Simulation summary

r²SCAN+U predicts that HfV4O6 (space group Pnma) has a largest atomic moment of 2.12 μB, a magnetisation of 0.00 T and a lead of parallel spins over the best other order of -345 meV per magnetic atom.